DFT results

freestanding Hf<sub>0.5</sub>Zr<sub>0.5</sub>O<sub>2</sub> membrane with (101) faces and 8 cation layers, derived from the polar oIII polymorph (Pca2_1), c is the polar axis, cation planes alternate between Hf and Zr, per 1×2 cell of 74 Å²: 1 × F⁻ addition on the positive surface, 1 × O-to-F exchange on the negative surface / r2SCAN+rVV10 (remark: not checked against measurements) / energy of the uncleaved crystal above the bulk monoclinic phase (space group P21/c) 38.7 meV per cation / vacuum level (VL) offset of the +P face with respect to the −P face -0.55 eV / ionisation energy minus that of the adsorbate-free film (taken from the bulk valence band edge, mean of both sides) 0.72 eV
a free-standing (111) film of 8 cation layers cut from polar orthorhombic (Pca21) ZrO2, polar axis c, with 4 H2O taken up on each face per 46 Å² cell / r2SCAN on r2SCAN+rVV10 geometries (remark: not checked against measurements) / energy of the uncleaved crystal above the bulk monoclinic phase (space group P21/c) 50.0 meV per cation
freestanding HfO<sub>2</sub> membrane with (001) faces and 6 cation layers, derived from the polar oIII polymorph (Pca2_1), polar c axis, 2 O replaced by 2 F apiece on each surface per 26 Å² cell, faces labeled by the as-cut polarization / r2SCAN on r2SCAN+rVV10 geometries (remark: not checked against measurements) / energy of the uncleaved crystal above the bulk monoclinic phase (space group P21/c) 61.7 meV per cation